formula & symmetry & method & result \\
\hline
yttrium manganese iron oxide (Y$_{2}$MnFeO$_{6}$) & P2$_{1}$/c & r2SCAN & theoretical density 5.71 g/cm³; decomposition energy ΔE$_{d}$ (compound minus competing phases) 14 meV per atom; energy of cohesion 6.23 eV atom⁻¹; density of states at the Fermi level 0.04 per eV per atom \\
Th-Ni-Rh compound Th$_{4}$Ni$_{3}$Rh & P2$_{1}$/m & PBEsol & theoretical density 11.92 g/cm³; density of states at the Fermi level 0.92 per eV per atom \\